DFT (PBEsol) predicts that CoAgAl2 [#123] (at 6 GPa) has a total magnetic moment per atom of 0.11 μB per atom.
Measurements on unstrained NbCrN (Z-phase, P4/nmm) find a = 3.037, c = 7.391 Å. DFT (PBE) predicts that Z phase (NbCrN) (-1% biaxial strain in the (001) plane) has a lattice parameter along the a axis of 2.994 Å, a c lattice constant of 7.409 Å, a density of 7.945 g/cm3, an average distance from each atom to its closest neighbor of 2.072 Å, a minimum first-shell distance around N of 2.040 Å and a distance from N to its farthest first-shell neighbor of 2.338 Å.
PBE+D3(BJ) predicts that 2H-NbS2 [P63/mmc] (at 6 GPa) has a cell volume per atom of 17.2 A^3/atom.
Experiment gives CsCl (Pm-3m) a bulk modulus of 18.3 GPa (single crystal, 293 K, from single-crystal elastic constants). DFT (PBEsol) gives rock-salt cesium chloride [#225] an incompressibility of 15 GPa.